DFT results

KTP-type potassium vanadyl phosphate; DFT-HSE06; theoretical band gap: 2.86 eV
orthorhombic ordered ScSb0.75P0.25 (Cmmm); DFT-r2SCAN; interband ε2 (3 eV): 17; interband ε2 (5 eV): 7.7
orthorhombic AlIrCe (Pnma); DFT-r2SCAN; theoretical band gap with spin-orbit coupling: 0.00 eV
tetragonal PrPS4 (I4_1/acd); DFT-r2SCAN (remark: 4f levels left out); theoretical least direct gap: 2.70 eV